Computed values

- TlMnSe2 (R-3m): DFT (r2SCAN) interband ε2 (3 eV) 7.2, interband ε2 (5 eV) 8.6
- MoNiP (Pnma): DFT (r2SCAN) interband ε2 (3 eV) 18, interband ε2 (5 eV) 9.8
- Mg2In3Sn4 (C2/m): DFT (r2SCAN) interband ε2 (0.5 eV) 85, interband ε2 (0.75 eV) 85, interband ε2 (1 eV) 87, interband ε2 (1.25 eV) 59, interband ε2 (1.5 eV) 45, interband ε2 (2 eV) 31
- BLaRu2Zn2 (#123): DFT (r2SCAN) interband ε2 (0.5 eV) 60, interband ε2 (0.75 eV) 43, interband ε2 (1 eV) 30, interband ε2 (1.25 eV) 16, interband ε2 (1.5 eV) 13, interband ε2 (2 eV) 17
- HoSe2 (P4/nmm): DFT (r2SCAN) interband ε2 (0.5 eV) 2.3, interband ε2 (0.75 eV) 0.76, interband ε2 (1 eV) 0.49, interband ε2 (1.25 eV) 0.66, interband ε2 (1.5 eV) 0.86, interband ε2 (2 eV) 1.5
- Ag4Mg3Sc (#123): DFT (r2SCAN) interband ε2 (0.5 eV) 74, interband ε2 (0.75 eV) 55, interband ε2 (1 eV) 30, interband ε2 (1.25 eV) 17, interband ε2 (1.5 eV) 12, interband ε2 (2 eV) 15
- Ca6SbSi2 (#71): DFT (r2SCAN) interband ε2 (0.5 eV) 11, interband ε2 (0.75 eV) 5.6, interband ε2 (1 eV) 9.0, interband ε2 (1.25 eV) 11, interband ε2 (1.5 eV) 15, interband ε2 (2 eV) 11
- Cu2RhZn3 (#65): DFT (r2SCAN) interband ε2 (3 eV) 8.4, interband ε2 (5 eV) 7.2
- CaCu8Sc3 (#156): DFT (r2SCAN) interband ε2 (3 eV) 10, interband ε2 (5 eV) 6.5
- AlAuCuZr (#187): DFT (r2SCAN) interband ε2 (0.5 eV) 27, interband ε2 (0.75 eV) 34, interband ε2 (1 eV) 21, interband ε2 (1.25 eV) 21, interband ε2 (1.5 eV) 23, interband ε2 (2 eV) 20
- Au4SnSr (#12): DFT (r2SCAN) interband ε2 (0.5 eV) 87, interband ε2 (0.75 eV) 64, interband ε2 (1 eV) 45, interband ε2 (1.25 eV) 33, interband ε2 (1.5 eV) 24, interband ε2 (2 eV) 16
- La6ZnGa5 (Immm): DFT (r2SCAN) interband ε2 (3 eV) 10, interband ε2 (5 eV) 7.2
- MgRu3V2 (#123): DFT (r2SCAN) interband ε2 (3 eV) 27, interband ε2 (5 eV) 10
- AsBNi3 (#12): DFT (r2SCAN) interband ε2 (0.5 eV) 62, interband ε2 (0.75 eV) 52, interband ε2 (1 eV) 45, interband ε2 (1.25 eV) 34, interband ε2 (1.5 eV) 26, interband ε2 (2 eV) 21
- Pd8SSe2 (#12): DFT (r2SCAN) interband ε2 (3 eV) 13, interband ε2 (5 eV) 5.4
- ScPd4Ga (C2/m): DFT (r2SCAN) interband ε2 (3 eV) 13, interband ε2 (5 eV) 8.3
- MnPt2Rh (#123): DFT (r2SCAN) interband ε2 (0.5 eV) 150, interband ε2 (0.75 eV) 80, interband ε2 (1 eV) 56, interband ε2 (1.25 eV) 39, interband ε2 (1.5 eV) 30, interband ε2 (2 eV) 25
- N6Sc3TaTi2 (#12): DFT (r2SCAN) interband ε2 (0.5 eV) 37, interband ε2 (0.75 eV) 8.1, interband ε2 (1 eV) 12, interband ε2 (1.25 eV) 13, interband ε2 (1.5 eV) 6.1, interband ε2 (2 eV) 3.0
- Ge4Pd4Sc3 (#71): DFT (r2SCAN) interband ε2 (0.5 eV) 27, interband ε2 (0.75 eV) 20, interband ε2 (1 eV) 15, interband ε2 (1.25 eV) 23, interband ε2 (1.5 eV) 25, interband ε2 (2 eV) 21
- Ni2RhTa (#38): DFT (r2SCAN) interband ε2 (0.5 eV) 39, interband ε2 (0.75 eV) 38, interband ε2 (1 eV) 36, interband ε2 (1.25 eV) 41, interband ε2 (1.5 eV) 40, interband ε2 (2 eV) 36
- Mn2NbTi (#225): DFT (r2SCAN) interband ε2 (0.5 eV) 38, interband ε2 (0.75 eV) 25, interband ε2 (1 eV) 13, interband ε2 (1.25 eV) 18, interband ε2 (1.5 eV) 21, interband ε2 (2 eV) 29
- CaTe8Y6 (#225): r2SCAN+rVV10 interband ε2 (0.5 eV) 1.9, interband ε2 (0.75 eV) 1.5, interband ε2 (1 eV) 5.5, interband ε2 (1.25 eV) 2.7, interband ε2 (1.5 eV) 1.7, interband ε2 (2 eV) 1.2
- Co3Ni3Se8 (#166): DFT (r2SCAN) interband ε2 (3 eV) 11, interband ε2 (5 eV) 5.0
- Ag2AlSr6 (#69): DFT (r2SCAN) interband ε2 (0.5 eV) 89, interband ε2 (0.75 eV) 34, interband ε2 (1 eV) 20, interband ε2 (1.25 eV) 17, interband ε2 (1.5 eV) 15, interband ε2 (2 eV) 6.9
- Ta3Nb2Pt (P4/mmm): DFT (r2SCAN) interband ε2 (3 eV) 14, interband ε2 (5 eV) 16
- AgRh3Y4 (#123): DFT (r2SCAN) interband ε2 (0.5 eV) 59, interband ε2 (0.75 eV) 40, interband ε2 (1 eV) 31, interband ε2 (1.25 eV) 20, interband ε2 (1.5 eV) 16, interband ε2 (2 eV) 8.2
- BiSbSe2Y4 (#10): r2SCAN+rVV10 interband ε2 (0.5 eV) 19, interband ε2 (0.75 eV) 8.6, interband ε2 (1 eV) 4.8, interband ε2 (1.25 eV) 4.9, interband ε2 (1.5 eV) 4.8, interband ε2 (2 eV) 6.2
- Mo2NbTi6 (#164): DFT (r2SCAN) interband ε2 (3 eV) 17, interband ε2 (5 eV) 13
- AsCu3Pd4 (#139): DFT (r2SCAN) interband ε2 (3 eV) 9.4, interband ε2 (5 eV) 6.9
- Ga4Pt13Y6 (#229): DFT (r2SCAN) interband ε2 (0.5 eV) 47, interband ε2 (0.75 eV) 37, interband ε2 (1 eV) 31, interband ε2 (1.25 eV) 46, interband ε2 (1.5 eV) 31, interband ε2 (2 eV) 14
- Ta6FeGa2 (P-62m): DFT (r2SCAN) interband ε2 (3 eV) 16, interband ε2 (5 eV) 13
- Ca2Ga4Ir3Zn (#115): DFT (r2SCAN) interband ε2 (3 eV) 11, interband ε2 (5 eV) 5.4